According to r2SCAN+SOC, a neutral P-on-In antisite (4-fold site) in In2Al2N3P in P3m1 (32-atom cell, from the pure elements) has a formation energy E<sub>f</sub> of -1.84 eV.

According to optB88-vdW, a neutral V<sub>In</sub> center (4-fold site) in Ga<sub>4</sub>In<sub>7</sub>Sr<sub>3</sub> in P-1 (relative to the pure elements, supercell of 28 atoms) (remark: doubtful: it includes the strain energy of another functional's geometry) has a formation energy E<sub>f</sub> of 0.36 eV.

According to r2SCAN meta-GGA, a neutral Ti<sub>Ta</sub> center (site 3 of 3) in TiTa<sub>3</sub>C<sub>3</sub>Si in Cm (relative to the pure elements, supercell of 24 atoms) (remark: doubtful: it includes the strain energy of another functional's geometry) has a formation energy E<sub>f</sub> of -0.58 eV.

At the HSE06 hybrid DFT level, a neutral P-on-Ga antisite (site 3 of 3) in Ga3Al2N4P in Cm (30-atom cell, from the pure elements) shows a formation energy E<sub>f</sub> of 2.82 eV.

According to OFR2, a neutral V<sub>Ir</sub> center (8-fold site) in AgIr<sub>3</sub>Sc<sub>4</sub> in P4/mmm (relative to the pure elements, supercell of 32 atoms) (remark: doubtful: it includes the strain energy of another functional's geometry) has a formation energy E<sub>f</sub> of 2.38 eV.

At the r2SCAN+D3(BJ) level, a neutral V<sub>Te</sub> center (site 3 of 3) in Zr<sub>2</sub>Hf<sub>2</sub>S<sub>5</sub>Te<sub>3</sub> in P1 (relative to the pure elements, supercell of 24 atoms) shows a formation energy E<sub>f</sub> of 3.19 eV.

According to HSE06 hybrid DFT, a neutral V<sub>Bi</sub> center (next to 8 Bi and 4 La) in Bi<sub>6</sub>LaCa in P4/mmm (relative to the pure elements, supercell of 32 atoms) (remark: doubtful: it includes the strain energy of another functional's geometry) has a formation energy E<sub>f</sub> of 0.62 eV.

According to MACE-MPA-0 (machine-learned potential), a neutral Sb<sub>Au</sub> center in AuCs<sub>2</sub>Sb in Cmcm (relative to the pure elements, supercell of 32 atoms) has a formation energy E<sub>f</sub> of 0.76 eV.

At the PET-MAD-S 1.6 (machine-learned potential) level, a neutral V<sub>Ca</sub> center in Ga<sub>2</sub>Cu<sub>2</sub>ScCa in P-3m1 (relative to the pure elements, supercell of 36 atoms) shows a formation energy E<sub>f</sub> of 3.18 eV.

At the r2SCAN meta-GGA level, a neutral Ti interstitial in Ti5Co3 in P63/mcm (32-atom cell, Co-rich) shows a formation energy E<sub>f</sub> of 1.74 eV.

According to DFT-LDA, a neutral Ga<sub>Sb</sub> center (site 4 of 4) in GaIn<sub>5</sub>As<sub>2</sub>Sb<sub>4</sub> in P1 (relative to the pure elements, supercell of 36 atoms) has a formation energy E<sub>f</sub> of 1.13 eV.

At the PET-OMAD-S (machine-learned potential) level, a neutral V<sub>Mg</sub> center (next to 4 Mg, 8 Rh and 2 Si) in Rh<sub>3</sub>Mg<sub>2</sub>Si in Cmmm (relative to the pure elements, supercell of 36 atoms) shows a formation energy E<sub>f</sub> of 2.63 eV.

At the SG4 level, a neutral V<sub>Zr</sub> center (next to 12 Al, 3 Y and 1 Zr) in Al<sub>8</sub>Zr<sub>3</sub>Y in R3m (relative to the pure elements, supercell of 36 atoms) (remark: doubtful: it includes the strain energy of another functional's geometry) shows a formation energy E<sub>f</sub> of 2.15 eV.

According to PET-OMat-S (machine-learned potential), a neutral V<sub>Cl</sub> center in ThRb<sub>2</sub>Cl<sub>2</sub>I<sub>4</sub> in C2/m (relative to the pure elements, supercell of 36 atoms) has a formation energy E<sub>f</sub> of 3.60 eV.

According to r2SCAN meta-GGA, a neutral Au<sub>Ir</sub> center in In<sub>4</sub>AuIrSr<sub>2</sub> in Amm2 (relative to the pure elements, supercell of 32 atoms) has a formation energy E<sub>f</sub> of -0.47 eV.

According to HSE06 hybrid DFT, a neutral Ag-on-Ti antisite in K2Ag2TiS4 in C222 (36-atom cell, from the pure elements) (remark: doubtful: it includes the strain energy of another functional's geometry) has a formation energy E<sub>f</sub> of 7.63 eV.

At the r2SCAN+D3(BJ) level, a neutral V<sub>S</sub> center (site 5 of 7) in Sn<sub>3</sub>TaS<sub>7</sub>Se in P3m1 (relative to the pure elements, supercell of 36 atoms) shows a formation energy E<sub>f</sub> of 1.96 eV.

According to r2SCAN+D3(BJ), a neutral V<sub>Se</sub> center (site 1 of 2) in Sn<sub>3</sub>TiS<sub>6</sub>Se<sub>2</sub> in P3m1 (relative to the pure elements, supercell of 36 atoms) has a formation energy E<sub>f</sub> of 1.53 eV.

According to optB88-vdW, a neutral V<sub>Ga</sub> center (site 1 of 3) in Al<sub>5</sub>Ga<sub>3</sub>P<sub>8</sub> in R3m (relative to the pure elements, supercell of 48 atoms) (remark: doubtful: it includes the strain energy of another functional's geometry) has a formation energy E<sub>f</sub> of 4.27 eV.

According to HSE06 hybrid DFT, a neutral V<sub>N</sub> center (next to 1 B) in Al<sub>3</sub>BN<sub>2</sub>P<sub>2</sub> in P3m1 (relative to the pure elements, supercell of 32 atoms) (remark: doubtful: it includes the strain energy of another functional's geometry) has a formation energy E<sub>f</sub> of 4.93 eV.

According to BEEF-vdW, a neutral Ga<sub>La</sub> center in Ga<sub>2</sub>Sc<sub>2</sub>La in I4/mmm (relative to the pure elements, supercell of 25 atoms) (remark: doubtful: it includes the strain energy of another functional's geometry) has a formation energy E<sub>f</sub> of 2.83 eV.

According to HSE06 hybrid DFT, a neutral Mg<sub>Zn</sub> center (site 2 of 4) in SnZn<sub>8</sub>Mg<sub>3</sub> in P3m1 (relative to the pure elements, supercell of 36 atoms) (remark: doubtful: it includes the strain energy of another functional's geometry) has a formation energy E<sub>f</sub> of 0.22 eV.

At the optB86b-vdW level, a neutral C<sub>i</sub> center in Ni<sub>9</sub>PtMn<sub>2</sub> in Cmmm (relative to the pure elements, supercell of 24 atoms) (remark: doubtful: it includes the strain energy of another functional's geometry) shows a formation energy E<sub>f</sub> of 0.64 eV.

According to DFT (PBEsol), a neutral vanadium-on-Ti antisite (site 3 of 3) in VTi<sub>3</sub>C<sub>2</sub>P<sub>2</sub> in P3m1 (relative to the pure elements, supercell of 32 atoms) has a formation energy E<sub>f</sub> of 0.58 eV.